Calculations on Co₃CuSb₁₂ in R3̄, No. 148 with r2SCAN yield an electrons per atom (filled shells, Co 3d) of 8.0, a band centre from the Fermi level (filled shells, Co 3d) of -2.07 eV, an electrons per atom (filled shells, Cu 3d) of 9.7, a band centre from the Fermi level (filled shells, Cu 3d) of -4.00 eV, an electrons per atom (filled shells, Sb 5s) of 1.7 and a band centre from the Fermi level (filled shells, Sb 5s) of -9.63 eV. With r2SCAN, we obtain for MgRhCuIn in Pmmm an electrons per atom (filled shells, In 5p) of 2.6 and a band centre from the Fermi level (filled shells, In 5p) of -3.59 eV. Calculations on CO₂ in P4₂/mnm, No. 136 with r2SCAN+rVV10 yield an electrons per atom (filled shells, C 2p) of 1.7, a band centre from the valence band top (filled shells, C 2p) of -4.30 eV, an electrons per atom (filled shells, O 2p) of 4.5 and a band centre from the valence band top (filled shells, O 2p) of -2.83 eV. Calculations on Na₂PdF₆ in P321, No. 150 with r2SCAN yield an electrons per atom (filled shells, Pd 4d) of 7.5, a band centre from the valence band top (filled shells, Pd 4d) of -3.23 eV, an electrons per atom (filled shells, F 2p) of 5.6 and a band centre from the valence band top (filled shells, F 2p) of -2.46 eV. With r2SCAN, we obtain for CaPd₃B in P2₁/m, No. 11 an electrons per atom (filled shells, Pd 4d) of 9.3, a band centre from the Fermi level (filled shells, Pd 4d) of -3.39 eV, an electrons per atom (filled shells, B 2p) of 2.4 and a band centre from the Fermi level (filled shells, B 2p) of -4.47 eV. With r2SCAN+rVV10, we obtain for CsRbSn₂Cl₆ in C2/c, No. 15 an electrons per atom (filled shells, Sn 5p) of 1.5, an electrons per atom (filled shells, Cl 3p) of 5.5 and a band centre from the valence band top (filled shells, Cl 3p) of -2.40 eV. Calculations on YAg₂InO₄ in P3̄m1, No. 164 with r2SCAN yield an electrons per atom (filled shells, Ag 4d) of 9.7, a band centre from the valence band top (filled shells, Ag 4d) of -2.61 eV, an electrons per atom (filled shells, Y 4d) of 1.2, a band centre from the valence band top (filled shells, Y 4d) of -3.05 eV, an electrons per atom (filled shells, In 5s) of 0.6 and a band centre from the valence band top (filled shells, In 5s) of -5.33 eV. Calculations on Ti₄CuC₂S in P6̄m2, No. 187 with r2SCAN yield an electrons per atom (filled shells, S 3p) of 4.6 and a band centre from the Fermi level (filled shells, S 3p) of -5.18 eV. Calculations on C₁₀H₄F₂O₂S in Pnma, No. 62 with r2SCAN+rVV10 yield an electrons per atom (filled shells, C 2p) of 2.5, a band centre from the valence band top (filled shells, C 2p) of -5.52 eV, an electrons per atom (filled shells, H 1s) of 0.6, a band centre from the valence band top (filled shells, H 1s) of -6.64 eV, an electrons per atom (filled shells, O 2p) of 4.1 and a band centre from the valence band top (filled shells, O 2p) of -6.02 eV. With r2SCAN+U, we obtain for Sr₂InNpO₆ in P2₁/c, No. 14 an electrons per atom (filled shells, Np 5f) of 3.6, a band centre from the valence band top (filled shells, Np 5f) of -1.77 eV, an electrons per atom (filled shells, O 2p) of 4.9 and a band centre from the valence band top (filled shells, O 2p) of -3.01 eV. Calculations on Fe2Pt8In in C2/m with r2SCAN yield an electrons per atom (filled shells, Fe 3d) of 6.4, a band centre from the Fermi level (filled shells, Fe 3d) of -3.95 eV, an electrons per atom (filled shells, Pt 5d) of 9.0, a band centre from the Fermi level (filled shells, Pt 5d) of -3.44 eV, an electrons per atom (filled shells, In 5s) of 1.1 and a band centre from the Fermi level (filled shells, In 5s) of -7.01 eV. Calculations on MnFePd₆ in P4/mmm, No. 123 with r2SCAN yield an electrons per atom (filled shells, Mn 3d) of 5.4, a band centre from the Fermi level (filled shells, Mn 3d) of -2.85 eV, an electrons per atom (filled shells, Fe 3d) of 6.3, a band centre from the Fermi level (filled shells, Fe 3d) of -3.94 eV, an electrons per atom (filled shells, Pd 4d) of 9.3 and a band centre from the Fermi level (filled shells, Pd 4d) of -2.81 eV. With r2SCAN+rVV10, we obtain for C₁₄H₂F₁₀N₂O₂ in P2₁/c, No. 14 an electrons per atom (filled shells, C 2p) of 2.2, a band centre from the valence band top (filled shells, C 2p) of -5.88 eV, an electrons per atom (filled shells, H 1s) of 0.5, a band centre from the valence band top (filled shells, H 1s) of -8.35 eV, an electrons per atom (filled shells, O 2p) of 4.6 and a band centre from the valence band top (filled shells, O 2p) of -3.27 eV. Calculations on Sr₃Au₂ in P4/mbm, No. 127 with r2SCAN yield an electrons per atom (filled shells, Au 5d) of 9.9 and a band centre from the Fermi level (filled shells, Au 5d) of -4.64 eV. Calculations on La3Ir3Zn2 in Cmcm with r2SCAN yield an electrons per atom (filled shells, Zn 3d) of 9.9 and a band centre from the Fermi level (filled shells, Zn 3d) of -7.16 eV. With r2SCAN, we obtain for TlAu(IO3)4 in C2 an electrons per atom (filled shells, Tl 6s) of 2.0, a band centre from the valence band top (filled shells, Tl 6s) of -1.96 eV, an electrons per atom (filled shells, Tl 6p) of 0.5, a band centre from the valence band top (filled shells, Tl 6p) of -2.96 eV, an electrons per atom (filled shells, Au 5d) of 8.8 and a band centre from the valence band top (filled shells, Au 5d) of -3.76 eV. With r2SCAN, we obtain for MnPdAu₂ in P4/mmm, No. 123 an electrons per atom (filled shells, Mn 3d) of 5.4, a band centre from the Fermi level (filled shells, Mn 3d) of -3.66 eV, an electrons per atom (filled shells, Pd 4d) of 9.5, a band centre from the Fermi level (filled shells, Pd 4d) of -2.95 eV, an electrons per atom (filled shells, Au 5d) of 9.7 and a band centre from the Fermi level (filled shells, Au 5d) of -4.95 eV. With r2SCAN+rVV10, we obtain for Au(SeO3)Cl in P-1 an electrons per atom (filled shells, O 2p) of 4.8 and a band centre from the valence band top (filled shells, O 2p) of -3.20 eV. With r2SCAN, we obtain for Mn₅Pd₆Ga in Immm, No. 71 an electrons per atom (filled shells, Mn 3d) of 5.4, a band centre from the Fermi level (filled shells, Mn 3d) of -3.98 eV, an electrons per atom (filled shells, Pd 4d) of 9.4, a band centre from the Fermi level (filled shells, Pd 4d) of -3.92 eV, an electrons per atom (filled shells, Ga 4s) of 1.3 and a band centre from the Fermi level (filled shells, Ga 4s) of -7.35 eV. With r2SCAN, we obtain for Ni15CuSb4 in P4/mmm an electrons per atom (filled shells, Sb 5p) of 3.5 and a band centre from the Fermi level (filled shells, Sb 5p) of -5.50 eV. With r2SCAN+rVV10, we obtain for C₁₃H₁₃ClN₂O in P1̄, No. 2 an electrons per atom (filled shells, N 2p) of 3.3, a band centre from the valence band top (filled shells, N 2p) of -6.53 eV, an electrons per atom (filled shells, Cl 3p) of 5.7 and a band centre from the valence band top (filled shells, Cl 3p) of -1.83 eV. With r2SCAN+rVV10, we obtain for MgZnTe₂ in P3m1, No. 156 an electrons per atom (filled shells, Zn 3d) of 10, a band centre from the valence band top (filled shells, Zn 3d) of -6.57 eV, an electrons per atom (filled shells, Te 5s) of 1.9, a band centre from the valence band top (filled shells, Te 5s) of -10.55 eV, an electrons per atom (filled shells, Te 5p) of 5.2 and a band centre from the valence band top (filled shells, Te 5p) of -1.90 eV. Calculations on LaPd₂Cu in R3̄m, No. 166 with r2SCAN yield an electrons per atom (filled shells, La 5d) of 2.0, a band centre from the Fermi level (filled shells, La 5d) of -2.52 eV, an electrons per atom (filled shells, La 4f) of 0.2, a band centre from the Fermi level (filled shells, La 4f) of -2.36 eV, an electrons per atom (filled shells, Pd 4d) of 9.3 and a band centre from the Fermi level (filled shells, Pd 4d) of -3.09 eV. With r2SCAN, we obtain for Y₂CrS₄ in Pca2₁, No. 29 an electrons per atom (filled shells, Y 4d) of 1.7, an electrons per atom (filled shells, Cr 3d) of 4.7, a band centre from the valence band top (filled shells, Cr 3d) of -1.98 eV, an electrons per atom (filled shells, S 3p) of 4.8 and a band centre from the valence band top (filled shells, S 3p) of -3.69 eV. With r2SCAN, we obtain for FeRuAl₂ in P2/m, No. 10 an electrons per atom (filled shells, Fe 3d) of 6.9, a band centre from the Fermi level (filled shells, Fe 3d) of -2.38 eV, an electrons per atom (filled shells, Ru 4d) of 7.7, a band centre from the Fermi level (filled shells, Ru 4d) of -2.40 eV, an electrons per atom (filled shells, Al 3p) of 2.2 and a band centre from the Fermi level (filled shells, Al 3p) of -3.96 eV. Calculations on Ca₂RhIrGe₄ in Amm2, No. 38 with r2SCAN yield an electrons per atom (filled shells, Ge 4p) of 3.0 and a band centre from the Fermi level (filled shells, Ge 4p) of -3.31 eV. With r2SCAN+rVV10, we obtain for C₁₂H₆Cl₄ in C2/c, No. 15 an electrons per atom (filled shells, C 2p) of 3.0, an electrons per atom (filled shells, H 1s) of 0.7, a band centre from the valence band top (filled shells, H 1s) of -5.98 eV, an electrons per atom (filled shells, Cl 3p) of 5.1 and a band centre from the valence band top (filled shells, Cl 3p) of -3.28 eV. With r2SCAN+rVV10, we obtain for K₂AgBi in Cmcm, No. 63 an electrons per atom (filled shells, K 3p) of 6.0, a band centre from the valence band top (filled shells, K 3p) of -14.65 eV, an electrons per atom (filled shells, Ag 4d) of 9.9, a band centre from the valence band top (filled shells, Ag 4d) of -3.88 eV, an electrons per atom (filled shells, Bi 6s) of 1.8 and a band centre from the valence band top (filled shells, Bi 6s) of -9.78 eV. Calculations on metanatrolite (Na₂Al₂Si₃O₁₀) in C2, No. 5 with r2SCAN yield an electrons per atom (filled shells, Al 3p) of 0.7, a band centre from the valence band top (filled shells, Al 3p) of -3.52 eV, an electrons per atom (filled shells, Si 3p) of 0.9, a band centre from the valence band top (filled shells, Si 3p) of -4.21 eV, an electrons per atom (filled shells, O 2p) of 5.2 and a band centre from the valence band top (filled shells, O 2p) of -2.46 eV. Calculations on Fr₂NbBr₅Cl in I4mm, No. 107 with r2SCAN+rVV10 yield an electrons per atom (filled shells, Nb 4d) of 3.6, an electrons per atom (filled shells, Br 4p) of 5.4, a band centre from the valence band top (filled shells, Br 4p) of -2.96 eV, an electrons per atom (filled shells, Cl 3p) of 5.4 and a band centre from the valence band top (filled shells, Cl 3p) of -4.02 eV. With r2SCAN, we obtain for Mg3Au2Zn in P4/mmm an electrons per atom (filled shells, Au 5d) of 9.8, a band centre from the Fermi level (filled shells, Au 5d) of -5.17 eV, an electrons per atom (filled shells, Zn 3d) of 10 and a band centre from the Fermi level (filled shells, Zn 3d) of -7.72 eV. With r2SCAN, we obtain for Zr₄FeZn₃ in P4/mmm, No. 123 an electrons per atom (filled shells, Zr 4d) of 3.4, a band centre from the Fermi level (filled shells, Zr 4d) of -1.83 eV, an electrons per atom (filled shells, Fe 3d) of 6.9, a band centre from the Fermi level (filled shells, Fe 3d) of -1.80 eV, an electrons per atom (filled shells, Zn 3d) of 9.9 and a band centre from the Fermi level (filled shells, Zn 3d) of -7.28 eV.